First-principles data

Compound, Symmetry, Method, Formation energy [eV/atom]
Sr2Sb5As, #8, r2SCAN, -0.56